{"formula": "MoTi3C2N2", "sg": "P4mm", "xc": "optB86b-vdW", "theoretical band gap [eV]": 0.00}
{"formula": "AlGa2InAs4", "sg": "Pmm2", "case": "+2.4% biaxial strain in the (100) plane", "xc": "SOGGA", "volume [Å³ per atom]": 24.6}
{"formula": "AgLuBaSe3", "sg": "Cmcm", "xc": "GGA-PBEsol", "theoretical band gap [eV]": 1.13}
{"formula": "Ag3Zr2", "sg": "P4/nmm", "case": "+1% biaxial strain in the (100) plane", "xc": "r²SCAN", "lowest optical phonon at the zone centre (negative if imaginary) [cm⁻¹]": 53.25}
{"formula": "PbMg2Se4", "sg": "I-42m", "xc": "HSE", "bulk modulus [GPa]": 23}
{"formula": "LaGaSe2", "sg": "R-3m", "xc": "GGA-PBEsol", "elastic constant C13 [GPa]": 30.38, "elastic constant C33 [GPa]": 57.97, "elastic constant C44 [GPa]": 29.14, "Poisson's ratio (Hill average)": 0.273, "longitudinal speed of sound in a polycrystal [km/s]": 3.573, "transverse speed of sound in a polycrystal [km/s]": 1.995}
{"formula": "Hg2Zn4SeTe5", "sg": "P3m1", "xc": "GGA-PBEsol", "volume [Å³ per atom]": 29.1}
{"formula": "Al2WO6", "sg": "P-31m", "case": "at 5 GPa", "xc": "r²SCAN", "lowest optical phonon at the zone centre (negative if imaginary) [cm⁻¹]": 271.7, "mean lattice thermal conductivity at 300 K [W/(m K)]": 28.58, "lattice thermal conductivity across the c axis at 300 K [W/(m K)]": 26.91, "lattice thermal conductivity along the c axis at 300 K [W/(m K)]": 31.92, "mean lattice thermal conductivity at 300 K with a single isotope of each element [W/(m K)]": 28.94}